Computed values

Q: What does hybrid DFT (HSE06) give for RbCaClI₂ [P4/mmm] (external pressure of 4 GPa)?
A: The calculated direct gap Eg,dir is 5.229 eV.